Calculated properties

Within r²SCAN+rVV10, Fm-3m HfO2 (110) covered by Fm-3m Cu (110), fit 4 (remark: this method failed a lab check: work of separation) is found to have an interfacial work of separation of 1.35 J/m2.

Cmc21 Zn2PN3 (100) covered by Pbca HfO2 (011), fit 2 was studied in r²SCAN+rVV10, where its interfacial work of separation equals 1.73 J/m2, its shortest nearest-neighbor distance across the interface equals 1.93 angstrom and its interface dipole (ID) equals 0.110 eV.

Within r²SCAN+rVV10, I-42m Ag2BaGeS4 (110) covered by P-3m1 HfS2 (0001) is found to have an interfacial work of separation of 0.387 J/m2, a shortest nearest-neighbor distance across the interface of 2.47 angstrom and an interface dipole (ID) of 0.766 eV.

Within r²SCAN+rVV10, Im-3m Li(100) on P63/mmc PdTe(10-10) is found to have an interfacial work of separation of 2.12 J/m2, a shortest nearest-neighbor distance across the interface of 2.54 angstrom and a contact potential difference Φ(Li) − Φ(PdTe) of -1.89 eV.

Within r²SCAN+rVV10, Pm-3n W(100) on P63mc AlN(10-10) (remark: this method failed a lab check: work of separation) is found to have an interfacial work of separation of 3.14 J/m2.

I4/mmm TiGa3(101) on C2/m Pt3Si(11-1), fit 2 was studied in r²SCAN+rVV10, where its interfacial work of separation equals 3.45 J/m2, its shortest nearest-neighbor distance across the interface equals 2.39 angstrom and its contact potential difference Φ(TiGa3) − Φ(Pt3Si) equals -0.913 eV.

Within r²SCAN+rVV10, Fm-3m Ca (111) covered by P6/mmm ThIr5 (0001) is found to have an interfacial work of separation of 3.67 J/m2, a shortest nearest-neighbor distance across the interface of 2.84 angstrom and a contact potential difference Φ(ThIr5) − Φ(Ca) of 2.39 eV.

Within r²SCAN+rVV10, Cmcm La3TaO7 (001) covered by F-43m CdTe (100), fit 2 is found to have an interfacial work of separation of 0.706 J/m2, a shortest nearest-neighbor distance across the interface of 2.22 angstrom and an interface dipole (ID) of 2.00 eV.